We ran ωB97X-D3(BJ) on the gas-phase reaction Si(OCH3)3(CH2CH2CH3) + C6H5OH → Si(OCH3)2(OC6H5)(CH2CH2CH3) + CH3OH (second reactant: a molecular model of a phenolic hydroxyl; surface modeled: an oxidised carbon mask, or a resist) and found that its Si–O bond distance (reacting bond, first reactant) is 1.64 Å, its Mayer bond index for the Si-O bond that reacts in the first reactant is 1.21, its Hirshfeld charge of Si in the first reactant is 0.51 e, its length of the reacting H–O bond in the second reactant is 0.96 Å and its second-reactant Mayer bond order for the H–O bond that undergoes reaction is 0.96.

We ran ωB97M-V//ωB97X-D3(BJ) on the unimolecular decomposition SnF(NH2)2⁻ → F + Sn(NH2)2⁻ in vacuum (remark: not checked against measurements) and found that its ΔE of dissociation at 0 K is 5.65 eV.

When adsorbed TiCl4 on the hydroxylated (001) surface of monoclinic ZrO2, with 7.5 bridging OH groups per nm² (0.93 intact molecules per nm²) is calculated with r2SCAN+rVV10 (remark: at best metastable, as a reacted form is lower in r2SCAN+rVV10), the sum of the net atomic Bader charges over the adsorbate is -0.22 e and the vacuum level shift ΔE_vac due to adsorption is 0.95 eV.

When CH2CHCCH/Ru(10-15) is calculated with r2SCAN+rVV10//rev-vdW-DF2 (remark: the same calculation in rev-vdW-DF2 missed its lab check on binding energies), the G_ads (harmonic), 10 Pa, 200 °C is -3.19 eV, the G_ads (harmonic), 10 Pa, 300 °C is -2.89 eV and the G_ads (harmonic), 10 Pa, 400 °C is -2.59 eV.

We ran r2SCAN on HSE06 geometries on C on the Al site (CAl) in wurtzite aluminum nitride in #186 (spin-1/2 center with charge -2, near-Cs symmetry) (remark: this charge is never the stable one) and found that its net unpaired spin on all aluminum atoms combined is 0.09 electrons, its net unpaired spin on all carbon atoms combined is 0.69 electrons and its net unpaired spin on all nitrogen atoms combined is 0.22 electrons.

We ran rev-vdW-DF2//r2SCAN+rVV10 on bis(cyclopentadienyl)dihydridomolybdenum adsorbed on a full inhibitor layer of bis(dimethylamino)dimethylsilane (bound by SiMe2(NMe2)2 → SiC6H17N2* + ½ H2; 2.0 per nm²) on bare Mo(110) (1.54 nm² cell) (remark: not checked against measurements) and found that its molecular adsorption energy (negative if bound) is -0.62 eV.

When an O atom (bonded to 3 In; 3.14 Å from the defect) at an O vacancy holding two H (charge 0; as two H on metals; the missing O was bonded to 3 In; nearest metals In at 2.0 Å, In at 2.2 Å, In at 2.3 Å, Ga at 3.0 Å and Zn at 3.1 Å) in amorphous In-Ga-Zn oxide (In:Ga:Zn = 4:2:3) is calculated with r2SCAN (remark: not checked against measurements; a learned potential made the glass; with the core hole its sign may differ), the O 1s BE shift (initial state only) vs. mean O BE of the defect-free film is -0.20 eV and the initial-state O 1s core-level binding energy shift relative to the same atom in the defect-free structure is 0.05 eV.

We ran LC-ωPBE-D3(BJ)/SMD//B3LYP-D4 on the reaction SiH(SiH3)F-SiH3 + OH⁻ (Si-Si cleavage, aqueous, Si cluster model) (1 M etchant, 3 more waters treated explicitly, associative channel, distinct from the lowest-lying path found) (remark: this method missed its lab check) and found that its effective activation Gibbs energy at 25 °C (maximum rise above the lowest preceding minimum, reactants included) is 44.3 kJ/mol.

We ran r2SCAN+rVV10//rev-vdW-DF2 on the reaction Ir(CH2CHCH2)(CH2CCH2)* → Ir(CH2CHCH2)* + CH2CCH2* on Ir(111) (remark: the same calculation in rev-vdW-DF2 missed its lab check) and found that its forward barrier Ea,fwd, referenced to the adsorbed reactant is 0.36 eV.

We ran LAK on r2SCAN geometries on an O atom (bonded to 1 In, 1 Ga and 2 Zn at 1.92 to 2.13 Å) in a-InGaZnO4 (cooling rate 3 K/ps) (undefected host, quenched structure no. 7) (remark: such values missed their lab check; a learned potential made the glass) and found that its ¹⁷O C_Q is -2.10 MHz.

We ran r2SCAN on a Zn atom (bonded to 3 O; to 4 O without the defect; 3.28 Å from the defect) at interstitial H (charge -1; as a hydroxyl; nearest metals Ga at 2.5 Å, Zn at 2.8 Å, In at 2.9 Å, Ga at 3.0 Å and Zn at 3.3 Å) in non-crystalline In–Ga–Zn oxide with [In]:[Ga]:[Zn] = 1:1:2 (remark: not checked against measurements; a learned potential made the glass; metals trap two of the electrons, and in HSE06 such forms are almost never as stable as charge +1; includes a lasting rearrangement of the glass; without the cell's charged background, about 0.2 eV higher per unit of positive charge; with the core hole its sign may differ) and found that its Zn 1s BE shift (initial state only) vs. mean Zn BE of the defect-free film is 0.54 eV and its initial-state Zn 1s core-level binding energy shift relative to the same atom in the defect-free structure is 1.13 eV.

We ran PBEsol on r2SCAN+rVV10 geometries on an isolated slab with 8 metal-atom layers built from bulk P42/nmc Hf0.5Zr0.5O2 in the (100) orientation (indices based on a 3.6 × 3.6 × 5.2 Å unit cell, layered Hf/Zr ordering, 2 adsorbed H2O per face, 37 Å² surface cell) (remark: the same calculation in r2SCAN+rVV10 missed its lab check; rough, as the bare film leaves this phase) and found that its integral adsorption energy per H2O, starting from the uncovered film (negative for exothermic uptake) is -1.300 eV.

We ran r2SCAN + T-matrix and Boltzmann transport on a Cr substitutional (CrGe) in diamond-cubic germanium (q = -1, 3 unpaired spins, without phonon-carrier scattering) (remark: this method missed its lab check on dopants that give free carriers; leaves out scattering by the defect's spin or reorientation) and found that its defect density threshold for 10% suppression of κph at T = 300 K is 1.4e+18 cm⁻³ and its defect density threshold for 50% suppression of κph at T = 300 K is 4.4e+19 cm⁻³.

When interstitial oxygen in amorphous indium gallium oxide (In:Ga = 2:1) (peroxo site, q = 0 geometry: d(O–Ga) = 1.88 Å, d(O–In) = 2.39 Å, d(O′–Ga) = 1.90 Å, d(O′–In) = 2.23 Å, EF = EC, vs. ½O2) is calculated with r2SCAN (remark: a learned potential made the glass; not checked against measurements, and a related check on crystals missed; a single hole may be bound too weakly; one site in one model; a lower form of another sort isn't counted), the energy of formation for charge state -1 is 0.46 eV.

When the Σ19 (331)[1-10] STGB in CsCl-type NiAl is calculated with PBEsol (remark: not checked against measurements; a lower structure may exist), the excess energy of the grain boundary per unit area is 1.278 J/m².

We ran HSE06 on the Zn-Zn pair (ZnSi–ZnSi) in diamond cubic silicon (charge -1, spin 1/2, about C2h symmetry, nucleus: Si with 4 Si at 2.33 to 2.36 Å, 2.33 Å from the atom with the most spin, mean of 4 alike) (remark: probably depends on the cell's size; the isotropic part lacks core polarization) and found that its Si-29 contact hyperfine constant is 3.31 MHz and its axial spin-dipolar term b of the ²⁹Si A-tensor (A∥ = a_iso + 2b) is -0.77 MHz.